Hf2TiVO8 (Pm, No. 6), neutral antisite vanadium on the Hf sublattice (site 2 of 2), 24 atoms per supercell by GGA-PBE => net spin magnetic moment per cell 2.999 μB, maximum local spin moment 0.942 μB
WMo3S8 (Pmm2, No. 25), neutral V_Mo center (site 2 of 3), 24 atoms per supercell by PBE+D3(BJ) (remark: doubtful: the moment doesn't fit the electron count, so bands are partly filled on this k-mesh) => net spin magnetic moment per cell 0.990 μB, maximum local spin moment 0.244 μB
marcasite-type FeSe2 (Pnnm), neutral Se-on-Fe antisite, 24-atom cell by PBEsol+U => net spin magnetic moment per cell 16 μB, maximum local spin moment 2.550 μB
AlB5N6 (R3, No. 146), neutral V_B center (site 1 of 3), 48 atoms per supercell by mBJ => net spin magnetic moment per cell 3 μB, maximum local spin moment 0.524 μB
CsRbSnI6 (F-43m, No. 216), Te_I center, doped with 4.17% tellurium by GGA-PBEsol (remark: doubtful: the moment doesn't fit the electron count, so bands are partly filled on this k-mesh) => net spin magnetic moment per cell 1.248 μB, maximum local spin moment 0.452 μB
Na3CaYSe4 (P-43m, No. 215), neutral Ca_Y center, 36 atoms per supercell by rSCAN => net spin magnetic moment per cell 0.998 μB, maximum local spin moment 0.085 μB
KSrCO3F (P-6m2, No. 187), P_O center, 1 out of 18 by r²SCAN+rVV10 => net spin magnetic moment per cell 1 μB, maximum local spin moment 0.178 μB
GeS2 (Ibam, No. 72), Al_Ge center, biaxial ε_∥ = -2.4% on (001), doping level 1/12 by r²SCAN => net spin magnetic moment per cell 0.998 μB, maximum local spin moment 0.099 μB
WMo3S6Se2 (P3m1), P substituting for S (site 4 of 6), 1 in 18 by PBE+D3(BJ) (remark: doubtful) => net spin magnetic moment per cell 0.200 μB, maximum local spin moment 0.033 μB
perovskite RbMnF3, Ga_Mn center, 1 out of 8 by LDA+U => net spin magnetic moment per cell 4.001 μB, maximum local spin moment 4.622 μB
Ge11Si (P3m1, No. 156), neutral V_Ge center (site 6 of 11), 48 atoms per supercell by r²SCAN (remark: doubtful: the moment doesn't fit the electron count, so bands are partly filled on this k-mesh) => net spin magnetic moment per cell 0.667 μB, maximum local spin moment 0.058 μB
RbSn2P3O12 (R-3), Bi substituting for Sn (site 2 of 2), 1 in 4 by MS2 => net spin magnetic moment per cell 1 μB, maximum local spin moment 0.171 μB
BaHfS3 (I4/mcm, No. 140), neutral V_Hf center, 30 atoms per supercell by GGA-PBE (remark: doubtful) => net spin magnetic moment per cell 0.430 μB, maximum local spin moment 0.062 μB
RbBe2BO3F2 (R32, No. 155), neutral V_B center, 36 atoms per supercell by r²SCAN+D3(BJ) => net spin magnetic moment per cell 3 μB, maximum local spin moment 0.698 μB
MgNiO2 (R-3m, No. 166), neutral V_O center, 28 atoms per supercell by DFT-LDA => net spin magnetic moment per cell 12 μB, maximum local spin moment 1.497 μB
Ca6SnGeO2 (Fm-3m, No. 225), Sb_Ge center, 1 out of 4 by PBE+D3(BJ) (remark: doubtful) => net spin magnetic moment per cell 0.207 μB, maximum local spin moment 0.005 μB